| Crystal | Symmetry | System | Method | Remark | Result |
|---|---|---|---|---|---|
| indium gallium aluminum phosphide (InGaAlP3) | P3m1 | Sn(In), 1 in 4 | PBE | - | unit cell dimension a 4.009 Å; cell length c 9.806 Å; ⟨d⟩ from the doped site to its 4 NNs 2.542 Å; change in average atomic volume 0.489 % |
| Ag9Au5 intermetallic | P3m1 | Hg(Au) (site 4 of 5), 20% Hg | PBEsol | doubtful | cell length c 33.04 Å |
| 1T-PtSe2 | - | two-dimensional crystal, 2 layers | PBE | - | E_vac − E_CBM 4.45 eV |
| matlockite-type BiOBr | - | two-dimensional crystal, 1 layer | MACE-MPA-0+D3(BJ) (machine-learned potential) | - | energy of cleavage 0.37 J/m^2 |